First-principles data

formula & system & functional & remark & result \\
\hline
amorphous phase of In-Ga-Zn-O with 1:1:4 cation stoichiometry & O atom (bonded to 2 In and 2 Zn; 3.41 Å from the defect) (the lower in coupling of 2 such) at an O vacancy (charge +2; the missing O was bonded to 1 In, 1 Ga and 2 Zn; nearest metals Zn at 2.6 Å, In at 2.6 Å, Ga at 2.7 Å, Zn at 2.8 Å and Ga at 3.2 Å) & LAK on r2SCAN geometries & such values missed their lab check; a learned potential made the glass & nuclear quadrupole coupling constant C_Q of ¹⁷O -2.82 MHz \\
amorphous phase of In-Ga-Zn-O with 5:1:6 cation stoichiometry & O atom (bonded to 3 In and 1 Zn at 2.00 to 2.28 Å), non-defective cell, melt-quench realization 5 & r2SCAN with semicore states & such values missed their lab check; a learned potential made the glass; the sign means little, as η is near 1 & nuclear quadrupole coupling constant C_Q of ¹⁷O 1.76 MHz \\
amorphous phase of In-Ga-Zn-O with 1:1:2 cation stoichiometry & O atom (bonded to 1 Ga and 2 Zn; 2.90 Å from the defect) at an O vacancy holding two H (charge +2; as one H on metal and a hydroxyl; the missing O was bonded to 1 Ga and 2 Zn; nearest metals Ga at 1.9 Å, Zn at 2.0 Å, Zn at 2.5 Å, Ga at 3.3 Å and Zn at 3.4 Å) & r²SCAN & such values missed their lab check; a learned potential made the glass & nuclear quadrupole coupling constant C_Q of ¹⁷O 4.16 MHz; quadrupole asymmetry parameter η 0.48 \\
non-crystalline In-Ga oxide of metal composition In:Ga = 2:1 & O atom (bonded to 4 In; 2.62 Å from the defect) at an O vacancy holding one H (charge +1; as H on metal; the missing O was bonded to 4 In; nearest metals In at 2.2 Å, In at 2.2 Å, In at 2.4 Å, In at 2.6 Å and In at 3.6 Å) & LAK on r2SCAN geometries & such values missed their lab check; a learned potential made the glass & nuclear quadrupole coupling constant C_Q of ¹⁷O -1.19 MHz \\
non-crystalline In-Ga oxide of metal composition In:Ga = 1:5 & O atom (bonded to 1 In and 2 Ga; 2.78 Å from the defect) at an O vacancy (charge +2; the missing O was bonded to 3 Ga; nearest metals Ga at 1.7 Å, Ga at 2.1 Å, Ga at 2.2 Å, Ga at 2.5 Å and Ga at 3.3 Å) & HSE06 on r2SCAN geometries & such values missed their lab check; a learned potential made the glass & nuclear quadrupole coupling constant C_Q of ¹⁷O 5.48 MHz \\
non-crystalline In-Ga oxide of metal composition In:Ga = 1:2 & O atom (bonded to 1 In and 2 Ga at 1.82 to 2.52 Å), non-defective cell, melt-quench realization 7 & r2SCAN with semicore states & such values missed their lab check; a learned potential made the glass & nuclear quadrupole coupling constant C_Q of ¹⁷O -4.60 MHz \\
amorphous phase of In-Ga-Zn-O with 1:3:2 cation stoichiometry & O atom (bonded to 1 In, 1 Ga and 1 Zn; 3.11 Å from the defect) at an O vacancy (charge 0; the missing O was bonded to 1 In, 1 Ga and 2 Zn; nearest metals In at 1.5 Å, Zn at 1.8 Å, Ga at 2.0 Å, Zn at 2.5 Å and Ga at 3.6 Å) & r²SCAN & such values missed their lab check; a learned potential made the glass; the sign means little, as η is near 1 & nuclear quadrupole coupling constant C_Q of ¹⁷O -4.27 MHz; quadrupole asymmetry parameter η 0.98 \\
amorphous phase of In-Ga-Zn-O with 2:1:1 cation stoichiometry & O atom (bonded to 2 In and 1 Ga; 3.33 Å from the defect) at an O vacancy holding one H (charge -1; as H on metal; the missing O was bonded to 1 In, 1 Ga and 1 Zn; nearest metals Ga at 1.5 Å, In at 1.8 Å, Zn at 2.1 Å, In at 3.6 Å and In at 3.6 Å) & LAK on r2SCAN geometries & such values missed their lab check; a learned potential made the glass; it may ionize in a larger cell; metals trap two of the electrons, and in HSE06 such forms are almost never as stable as charge +1 & nuclear quadrupole coupling constant C_Q of ¹⁷O 3.95 MHz \\
non-crystalline In-Zn oxide of metal composition In:Zn = 1:1 & O atom (bonded to 1 In and 3 Zn; 2.98 Å from the defect) at an O vacancy (charge +2; the missing O was bonded to 3 In and 1 Zn; nearest metals Zn at 1.8 Å, In at 2.5 Å, In at 2.7 Å, In at 2.7 Å and Zn at 3.0 Å) & LAK on r2SCAN geometries & such values missed their lab check; a learned potential made the glass; includes a lasting rearrangement of the glass & nuclear quadrupole coupling constant C_Q of ¹⁷O -2.75 MHz \\
amorphous In-Ga-Zn oxide (In:Ga:Zn = 3:1:2) & O atom (bonded to 1 In and 2 Zn; 1.46 Å from the defect) at interstitial H (charge -1; as a hydroxyl; nearest metals Ga at 2.3 Å, Zn at 2.5 Å, In at 2.6 Å, In at 2.8 Å and Zn at 2.8 Å) & r²SCAN & such values missed their lab check; a learned potential made the glass; it may ionize in a larger cell; metals trap two of the electrons, and in HSE06 such forms are almost never as stable as charge +1 & nuclear quadrupole coupling constant C_Q of ¹⁷O 2.82 MHz; quadrupole asymmetry parameter η 0.78 \\
amorphous Ga-Zn oxide (Ga:Zn = 5:1) & O atom (bonded to 3 Ga; 3.82 Å from the defect) at interstitial H (charge -1; as a hydroxyl; nearest metals Ga at 2.4 Å, Zn at 2.5 Å, Zn at 2.5 Å, Ga at 2.6 Å and Ga at 2.7 Å) & HSE06 on r2SCAN geometries & such values missed their lab check; a learned potential made the glass; metals trap two of the electrons; includes a lasting rearrangement of the glass & nuclear quadrupole coupling constant C_Q of ¹⁷O 5.51 MHz \\
amorphous phase of In-Ga-Zn-O with 3:1:1 cation stoichiometry & O atom (bonded to 3 In and 1 Zn; to 2 In and 2 Zn without the defect; 2.54 Å from the defect) at an O vacancy (charge +2; the missing O was bonded to 4 In; nearest metals In at 2.2 Å, In at 2.4 Å, In at 2.5 Å, In at 2.8 Å and Zn at 3.3 Å) & r²SCAN & such values missed their lab check; a learned potential made the glass; includes a lasting rearrangement of the glass; the sign means little, as η is near 1 & nuclear quadrupole coupling constant C_Q of ¹⁷O 1.54 MHz; quadrupole asymmetry parameter η 0.91 \\